{"compound": "PdAu2Zn2", "space_group": "R-3m", "method": "r2SCAN", "unscreened intraband plasma energy [eV]": 6.92, "minimum unscreened plasma energy over polarizations [eV]": 5.24, "−ε′/ε″ (633 nm)": 1.2, "solar absorptivity of the opaque material [%]": 27, "visible light transmittance of a 10 nm film [%]": 38, "energy width ΔE of the hyperbolic window [eV]": 0.00}
{"compound": "Nb2MnB2", "space_group": "#71", "method": "r2SCAN", "largest sphere-integrated spin magnetic moment [μ_B]": 2.50}